When a Ge substitutional on As in Sr5As3 (P6_3/mcm, No. 193) (1 in 12) is calculated with r²SCAN, the a-axis lattice constant is 9.045 Å, the c-axis lattice parameter is 7.272 Å, the mean dopant-site bond length (CN = 7) is 3.251 Å and the ΔV_atom/V_atom is 0.485 %.

We ran TM on a (110)-oriented surface of LaAgZn2 (Fm-3m, No. 225) (7.2 Å film) and found that its vacuum work function is 3.36 eV.

When a sheet of InTaOBr4 (C2) (2 layers) is calculated with PBEsol, the CBM depth below vacuum is 5.28 eV.

We ran PBEsol on the (110) surface of MnFe2CoNi2 (P4mm) (5.2 Å film) and found that its theoretical bandgap energy is 0.00 eV.

When a (110)-oriented surface of Ti2NbRh3 (P4/mmm, No. 123) (8.2 Å film) is calculated with HSEsol+SOC (remark: doubtful: it includes the strain energy of another functional's geometry), the surface energy per unit area is 2.32 J m⁻².

We ran r²SCAN on a neutral vacant O site (next to 1 Al and 1 Fe) in Sr2FeAlO6 (P4/mmm, No. 123) (40-atom cell, from the pure elements) (remark: doubtful: it includes the strain energy of another functional's geometry) and found that its defect formation energy is 0.75 eV.

We ran HSE06 on a Sn substitutional on Si in Zr2Ge3SiN8 (R3m, No. 160) (1 in 4) (remark: doubtful: it includes the strain energy of another functional's geometry) and found that its ΔE_sub is 2.42 eV.

We ran PBEsol on a Rh substitutional on Ir in Ir2CoGa4 (R-3m, No. 166) (1 in 8) and found that its DOS within ~0.4 eV of E_F is 0.563 states/eV per atom.

When a (010)-oriented surface of CaBiO3 (P2_1/c, No. 14) (12.0 Å film) is calculated with HISS, the theoretical min. direct gap is 3.781 eV.

When a slab cut parallel to the (100) plane of SrInP (about 7 Å thick (on the ordered crystal's own axes), with Ca for the outermost Sr) is calculated with WC, the vacuum work function is 3.89 eV.

We ran HSE12s on a (110)-oriented surface of magnesium boronitride (Mg3BN3) (P4/mmm, No. 123) (10.9 Å film) and found that its CBM depth below vacuum is 2.77 eV.

We ran PET-OMAD-S (machine-learned potential) on a (111)-oriented surface of vacancy-ordered double perovskite cesium hexabromohafnate (Fm-3m, No. 225) (18.7 Å film) and found that its surface energy per unit area is 0.05 J m⁻².

We ran r²SCAN on a Ga substitutional on Pt in Pt2NiCu9 (P-3m1, No. 164) (1 in 6) and found that its DOS within ~0.4 eV of E_F is 0.396 states/eV per atom.

We ran MACE-MPA-0 (machine-learned potential) on a (100)-oriented surface of Zn2In3 (P4/mbm, No. 127) (3.6 Å film) and found that its surface energy per unit area is 0.51 J m⁻².

When a neutral Rh vacancy (site 2 of 3) in Rh5NiIn6 (P2/m) (24-atom cell, from the pure elements) is calculated with PBEsol, the defect formation energy is 0.82 eV.

When a Ni substitutional on Cu in hexagonal β-CuCNS (1 in 8) is calculated with r²SCAN, the ΔE_sub is 0.52 eV.

When Ta3Nb3W4Mo2 (I4/mmm, No. 139) is calculated with r²SCAN, the calculated density is 14.43 g/cc, the average nearest-neighbour interatomic distance is 2.791 Å, the a-axis lattice constant is 4.558 Å, the c-axis lattice parameter is 19.38 Å, the mean bond length at the Ta site for 8-fold coordination is 2.793 Å and the mean bond length at the Nb site for 8-fold coordination is 2.793 Å.

When Cd7Se5Te2 (I-4m2, No. 119) is calculated with r²SCAN, the a-axis lattice constant is 4.435 Å and the c-axis lattice parameter is 43.55 Å.

We ran PET-MAD-S 1.6 (machine-learned potential) on a Zr substitutional on Ta in Ta4Mo5 (I4/mmm, No. 139) (1 in 12) and found that its ΔE_sub is 0.43 eV.

We ran HSE06+BSE on pseudobrookite-type magnesium dititanate and found that its lowest direct exciton binding energy is 0.585 eV, its lowest optically allowed excitonic transition energy is 4.053 eV and its BSE refractive index at 589 nm is 2.315. Experiment gives MgTi2O5 (Cmcm) a refractive index of 2.23 (at 589 nm, greatest principal value).

We ran PBEsol on a (110) film of FeP4 (about 9 Å thick, with Sb for the outermost P) and found that its CBM depth below vacuum is 3.97 eV.

We ran r²SCAN on a Ni substitutional on Ir in SrRu2IrGa4 (R-3m, No. 166) (1 in 4) and found that its DOS within ~0.4 eV of E_F is 0.482 states/eV per atom.

When a neutral vacant Ti site in Ti3Nb3Ge2Si (P31m, No. 157) (27-atom cell) is calculated with r²SCAN, the average outward displacement of the defect's nearest neighbors is -0.065 Å and the maximum host-atom displacement is 0.424 Å.

When a (100)-oriented surface of Mg2Zn3Te5 (I-4m2, No. 119) (8.8 Å film) is calculated with HSE06, the theoretical bandgap energy is 2.82 eV.